DFT results

| formula | space group | experimental value | theory | result |
|---|---|---|---|---|
| YK2SbSe4 | P2/m, #10 | - | r2SCAN+rVV10 shifted to the HSE06 gap | static index of refraction (electronic only) 2.71; high-frequency relative permittivity 7.33; real part of the complex refractive index at 589 nm 3.14; Δn (long-wavelength limit) 0.299; birefringence at 589 nm 0.594; E_onset (direct absorption, α = 1/μm) 2.16 eV |
| K3DyBi2Se6 | C2/m | - | r2SCAN+rVV10 shifted to the HSE06 gap | static index of refraction (electronic only) 2.72; high-frequency relative permittivity 7.38; real part of the complex refractive index at 589 nm 3.04; Δn (long-wavelength limit) 0.264; birefringence at 589 nm 0.415; E_onset (direct absorption, α = 1/μm) 2.94 eV |
| ErSmS2Br2 | Pmm2, #25 | - | r2SCAN+rVV10 shifted to the HSE06 gap | static index of refraction (electronic only) 2.13; high-frequency relative permittivity 4.52; real part of the complex refractive index at 589 nm 2.21; Δn (long-wavelength limit) 0.117; birefringence at 589 nm 0.154; reciprocal dispersive power 18 |
| In2Zn3S6 | P3m1, #156 | - | r2SCAN+rVV10 shifted to the HSE06 gap | static index of refraction (electronic only) 2.63; high-frequency relative permittivity 6.93; real part of the complex refractive index at 589 nm 2.68; Δn (long-wavelength limit) 0.164; birefringence at 589 nm 0.086; E_onset (direct absorption, α = 1/μm) 0.83 eV |
| cubic ThO2 | - | refractive index = 2.2 (thorianite, at 589 nm), electronic permittivity = 4.3 (square of refractive index above lattice frequencies) | r2SCAN shifted to the HSE06 gap | static index of refraction (electronic only) 2.04; high-frequency relative permittivity 4.17; real part of the complex refractive index at 589 nm 2.07; reciprocal dispersive power 50; E_onset (direct absorption, α = 1/μm) 6.35 eV; calculated absorption edge offset above Eg 0.23 eV |
| Cs2Te2O5 | Pbca, #61 | - | r2SCAN shifted to the HSE06 gap | static index of refraction (electronic only) 1.89; high-frequency relative permittivity 3.58; real part of the complex refractive index at 589 nm 1.95; Δn (long-wavelength limit) 0.082; birefringence at 589 nm 0.108; reciprocal dispersive power 20 |
| Rb2CdP2O7 | P21/c | - | r2SCAN shifted to the HSE06 gap | static index of refraction (electronic only) 1.55; high-frequency relative permittivity 2.40; real part of the complex refractive index at 589 nm 1.56; Δn (long-wavelength limit) 0.010; birefringence at 589 nm 0.011; reciprocal dispersive power 67 |
| C10H12O3 | P-1, #2 | - | r2SCAN+rVV10 shifted to the HSE06 gap | static index of refraction (electronic only) 1.72; high-frequency relative permittivity 2.96; real part of the complex refractive index at 589 nm 1.76; Δn (long-wavelength limit) 0.306; birefringence at 589 nm 0.338; reciprocal dispersive power 28 |